Computed values

- CaPbCl2I2 (space group #2): rVV10 B0 16 GPa
- Hg3ZnSe2Te2 (space group Amm2), on the lattice of Cd3ZnSe2Te2: hybrid DFT (HSE06) calculated smallest valence-to-conduction band gap at the same k-point 0.237 eV